First-principles data

Compound & System & Method & Remark & Result \\
\hline
a-InGaZnO (In:Ga:Zn = 1:2:1) & O atom (neighbours Ga at 1.75 Å (which has 3 O), Zn at 1.98 Å (4 O), In at 2.25 Å (6 O); 3.41 Å from the defect) at an O vacancy (charge +2; the missing O was bonded to 2 In and 1 Ga; nearest metals Ga at 2.4 Å, In at 2.4 Å, In at 2.4 Å, Zn at 3.0 Å and In at 3.6 Å) & LAK on r²SCAN geometries & such values missed their lab check; a learned potential made the glass & ¹⁷O C_Q -4.98 MHz; quadrupolar asymmetry parameter η$_{Q}$ 0.78 \\
a-InGaZnO (In:Ga:Zn = 3:2:1) & O atom (bonded to 2 In and 2 Zn at 2.03 to 2.23 Å), pristine structure from quench run 5 & LAK on r²SCAN geometries & such values missed their lab check; a learned potential made the glass & ¹⁷O C_Q -3.29 MHz \\
a-InGaZnO (In:Ga:Zn = 1:4:1) & O atom (bonded to 3 Ga and 1 Zn; 2.39 Å from the defect) at an O vacancy holding two H (charge +2; as one H on metal and a hydroxyl; the missing O was bonded to 1 In, 1 Ga and 2 Zn; nearest metals Zn at 1.9 Å, Zn at 2.0 Å, Ga at 2.2 Å, In at 2.4 Å and Ga at 3.5 Å) & HSE06 on r²SCAN geometries & such values missed their lab check; a learned potential made the glass; the structure isn't a minimum in HSE06 & ¹⁷O C_Q -1.47 MHz \\
amorphous In-Ga mixed oxide with a molar In-to-Ga ratio of 1:2 & O atom (bonded to 3 Ga at 1.85 to 1.94 Å), pristine structure from quench run 6 & r²SCAN with semicore states & such values missed their lab check; a learned potential made the glass & ¹⁷O C_Q 4.32 MHz \\
amorphous In-Ga mixed oxide with a molar In-to-Ga ratio of 1:5 & O atom (neighbours Ga at 1.83 Å (which has 4 O), Ga at 1.89 Å (4 O), In at 2.18 Å (4 O); 3.29 Å from the defect) at interstitial H (charge -1; as H on metal; nearest metals In at 1.8 Å, Ga at 2.5 Å, Ga at 2.7 Å, Ga at 2.9 Å and Ga at 3.0 Å) & r2SCAN & such values missed their lab check; a learned potential made the glass; usually not the lowest form at this charge & ¹⁷O C_Q 4.80 MHz; quadrupolar asymmetry parameter η$_{Q}$ 0.78 \\
amorphous Ga-Zn mixed oxide with a molar Ga-to-Zn ratio of 1:5 & O atom (bonded to 1 Ga and 3 Zn at 1.86 to 2.16 Å), pristine structure from quench run 3 & LAK on r²SCAN geometries & such values missed their lab check; a learned potential made the glass & ¹⁷O C_Q -3.30 MHz \\
amorphous In-Zn mixed oxide with a molar In-to-Zn ratio of 2:1 & O atom (bonded to 2 In and 1 Zn at 1.89 to 2.16 Å), pristine structure from quench run 4 & LAK on r²SCAN geometries & such values missed their lab check; a learned potential made the glass & ¹⁷O C_Q 3.22 MHz \\
a-InGaZnO (In:Ga:Zn = 4:1:1) & O atom (bonded to 2 In, 1 Ga and 1 Zn at 1.86 to 2.54 Å), pristine structure from quench run 7 & LAK on r²SCAN geometries & such values missed their lab check; a learned potential made the glass & ¹⁷O C_Q 2.92 MHz \\
a-InGaZnO (In:Ga:Zn = 2:1:2) & O atom (bonded to 2 In, 1 Ga and 1 Zn; 3.59 Å from the defect) at an O vacancy (charge +2; the missing O was bonded to 2 In, 1 Ga and 1 Zn; nearest metals Ga at 1.6 Å, Zn at 2.1 Å, In at 2.6 Å, In at 2.8 Å and Zn at 3.4 Å) & LAK on r²SCAN geometries & such values missed their lab check; a learned potential made the glass & ¹⁷O C_Q 2.35 MHz \\
amorphous In-Zn mixed oxide with a molar In-to-Zn ratio of 5:1 & O atom (bonded to 3 In and 1 Zn; 3.97 Å from the defect) at an O vacancy holding one H (charge +1; as H on metal; the missing O was bonded to 4 In; nearest metals In at 2.0 Å, In at 2.3 Å, In at 2.5 Å, In at 2.9 Å and Zn at 3.4 Å) & LAK on r²SCAN geometries & such values missed their lab check; a learned potential made the glass & ¹⁷O C_Q 1.75 MHz \\
amorphous In-Ga mixed oxide with a molar In-to-Ga ratio of 2:1 & O atom (bonded to 4 In; 3.18 Å from the defect) at interstitial H (charge -1; as a hydroxyl; nearest metals In at 2.5 Å, In at 2.6 Å, In at 2.7 Å, Ga at 2.8 Å and Ga at 3.1 Å) & LAK on r²SCAN geometries & such values missed their lab check; a learned potential made the glass; metals trap two of the electrons, and in HSE06 such forms are almost never as stable as charge +1; includes a lasting rearrangement of the glass & ¹⁷O C_Q 2.05 MHz \\
amorphous In-Zn mixed oxide with a molar In-to-Zn ratio of 1:3 & O atom (bonded to 3 In and 1 Zn; 3.66 Å from the defect) at an O vacancy (charge +2; the missing O was bonded to 3 In and 1 Zn; nearest metals In at 2.0 Å, Zn at 2.3 Å, In at 2.4 Å, In at 2.7 Å and In at 3.5 Å) & r2SCAN & such values missed their lab check; a learned potential made the glass; includes a lasting rearrangement of the glass & ¹⁷O C_Q -1.95 MHz; quadrupolar asymmetry parameter η$_{Q}$ 0.23 \\
a-InGaZnO (In:Ga:Zn = 2:3:1) & O atom (bonded to 4 In; 3.49 Å from the defect) at interstitial H (charge -1; as H on metal; nearest metals In at 1.8 Å, In at 2.1 Å, Ga at 2.7 Å, Ga at 2.8 Å and In at 3.2 Å) & r2SCAN & such values missed their lab check; a learned potential made the glass; the structure isn't a minimum in HSE06; usually not the lowest form at this charge; includes a lasting rearrangement of the glass; the sign means little, as η is near 1 & ¹⁷O C_Q 1.81 MHz; quadrupolar asymmetry parameter η$_{Q}$ 0.95 \\
amorphous In-Zn mixed oxide with a molar In-to-Zn ratio of 1:2 & O atom (bonded to 4 Zn at 1.95 to 2.02 Å), pristine structure from quench run 3 & LAK on r²SCAN geometries & such values missed their lab check; a learned potential made the glass & ¹⁷O C_Q 2.52 MHz \\
low-density a-InGaZnO$_{4}$ (ρ = 5.53 g/cm³) & O atom (bonded to 2 In, 1 Ga and 1 Zn; 2.45 Å from the defect) at an O vacancy with one H 2.2 Å away (charge -1; as H on metal; the missing O was bonded to 2 In and 1 Ga; the metals nearest to the vacant site are In at 1.4 Å, In at 1.9 Å, Ga at 2.9 Å, Zn at 3.0 Å and Ga at 3.1 Å) & r2SCAN & such values missed their lab check; a learned potential made the glass; it may ionize in a larger cell; metals trap two of the electrons, and in HSE06 such forms are almost never as stable as charge +1 & ¹⁷O C_Q 2.99 MHz; quadrupolar asymmetry parameter η$_{Q}$ 0.50 \\
amorphous In-Ga mixed oxide with a molar In-to-Ga ratio of 1:1 & O atom (bonded to 2 In and 1 Ga; 3.71 Å from the defect) at interstitial H (charge -1; as a hydroxyl; nearest metals Ga at 2.6 Å, In at 2.6 Å, In at 2.6 Å, Ga at 3.1 Å and In at 3.2 Å) & HSE06 on r²SCAN geometries & such values missed their lab check; a learned potential made the glass; it may ionize in a larger cell; metals trap two of the electrons, and in HSE06 such forms are almost never as stable as charge +1; includes a lasting rearrangement of the glass & ¹⁷O C_Q 6.12 MHz \\
amorphous Ga-Zn mixed oxide with a molar Ga-to-Zn ratio of 1:1 & O atom (bonded to 2 Ga and 1 Zn; 2.79 Å from the defect) at an O vacancy holding one H (charge +1; as H on metal; the missing O was bonded to 2 Ga and 1 Zn; nearest metals Ga at 1.8 Å, Ga at 2.7 Å, Zn at 3.0 Å, Zn at 3.5 Å and Ga at 3.6 Å) & LAK on r²SCAN geometries & such values missed their lab check; a learned potential made the glass & ¹⁷O C_Q 4.78 MHz \\
In$_{2}$O$_{3}$ (amorphous) & O atom (bonded to 4 In at 2.06 to 2.59 Å), pristine structure from quench run 5 & LAK on r²SCAN geometries & such values missed their lab check; a learned potential made the glass & ¹⁷O C_Q -2.12 MHz \\
amorphous Ga-Zn mixed oxide with a molar Ga-to-Zn ratio of 1:2 & O atom (bonded to 2 Ga and 2 Zn; 3.40 Å from the defect) at interstitial H (charge +1; as a hydroxyl; nearest metals Ga at 2.5 Å, Zn at 2.6 Å, Zn at 2.7 Å, Ga at 2.8 Å and Zn at 3.0 Å) & LAK on r²SCAN geometries & such values missed their lab check; a learned potential made the glass; includes a lasting rearrangement of the glass & ¹⁷O C_Q 3.01 MHz \\
amorphous In-Zn mixed oxide with a molar In-to-Zn ratio of 1:5 & O atom (bonded to 1 In and 3 Zn; 3.23 Å from the defect) at an O vacancy (charge 0; the missing O was bonded to 4 Zn; nearest metals Zn at 1.6 Å, Zn at 1.8 Å, Zn at 1.8 Å, Zn at 2.2 Å and Zn at 2.7 Å) & LAK on r²SCAN geometries & such values missed their lab check; a learned potential made the glass; it may ionize in a larger cell; the sign means little, as η is near 1 & ¹⁷O C_Q -2.44 MHz \\
a-InGaZnO (In:Ga:Zn = 1:1:4) & O atom (bonded to 2 In and 2 Zn at 1.91 to 2.18 Å), pristine structure from quench run 5 & LAK on r²SCAN geometries & such values missed their lab check; a learned potential made the glass; the sign means little, as η is near 1 & ¹⁷O C_Q -2.16 MHz \\
a-InGaZnO (In:Ga:Zn = 3:1:2) & O atom (bonded to 3 In and 1 Zn; 3.32 Å from the defect) at an O vacancy (charge +2; the missing O was bonded to 2 In, 1 Ga and 1 Zn; nearest metals In at 2.0 Å, Ga at 2.1 Å, In at 2.6 Å, Zn at 2.8 Å and Zn at 3.2 Å) & LAK on r²SCAN geometries & such values missed their lab check; a learned potential made the glass; includes a lasting rearrangement of the glass & ¹⁷O C_Q 2.38 MHz \\
a-InGaZnO (In:Ga:Zn = 1:3:6) & O atom (bonded to 1 Ga and 2 Zn; 3.05 Å from the defect) at interstitial H (charge +1; as a hydroxyl; nearest metals Zn at 2.4 Å, Zn at 2.4 Å, Zn at 2.5 Å, Ga at 2.6 Å and Zn at 2.6 Å) & r2SCAN & such values missed their lab check; a learned potential made the glass & ¹⁷O C_Q 5.57 MHz; quadrupolar asymmetry parameter η$_{Q}$ 0.45 \\
amorphous In-Ga-Zn oxide (In:Ga:Zn = 5:1:6) & O atom (bonded to 1 In and 2 Zn; 3.99 Å from the defect) at interstitial H (charge +1; as a hydroxyl; nearest metals Zn at 2.2 Å, In at 2.5 Å, Zn at 2.5 Å, In at 2.5 Å and In at 2.6 Å) & LAK on r²SCAN geometries & such values missed their lab check; a learned potential made the glass & ¹⁷O C_Q -3.23 MHz \\
a-InGaZnO (In:Ga:Zn = 3:1:1) & O atom (bonded to 1 In, 1 Ga and 1 Zn; 3.22 Å from the defect) at an O vacancy holding one H (charge -1; as H on metal; the missing O was bonded to 4 In; nearest metals In at 2.1 Å, In at 2.1 Å, In at 2.5 Å, In at 2.6 Å and In at 2.8 Å) & HSE06 on r²SCAN geometries & such values missed their lab check; a learned potential made the glass; it may ionize in a larger cell; metals trap two of the electrons, and in HSE06 such forms are almost never as stable as charge +1 & ¹⁷O C_Q 4.66 MHz \\
amorphous Ga-Zn mixed oxide with a molar Ga-to-Zn ratio of 5:1 & O atom (bonded to 2 Ga and 1 Zn at 1.78 to 2.01 Å), pristine structure from quench run 4 & r²SCAN with semicore states & such values missed their lab check; a learned potential made the glass & ¹⁷O C_Q 4.40 MHz \\
amorphous In-Ga-Zn oxide (In:Ga:Zn = 10:1:1) & O atom (bonded to 4 In; 3.43 Å from the defect) at an O vacancy (charge +2; the missing O was bonded to 2 In and 1 Zn; nearest metals Zn at 1.9 Å, In at 2.2 Å, In at 2.3 Å, In at 3.2 Å and In at 3.5 Å) & r2SCAN & such values missed their lab check; a learned potential made the glass & ¹⁷O C_Q 3.09 MHz; quadrupolar asymmetry parameter η$_{Q}$ 0.22 \\
amorphous In-Ga-Zn oxide (In:Ga:Zn = 2:1:1) & O atom (bonded to 1 In and 2 Ga at 1.82 to 2.11 Å), defect-free, quenched sample 8 & r²SCAN with semicore states & such values missed their lab check; a learned potential made the glass & ¹⁷O C_Q 6.14 MHz \\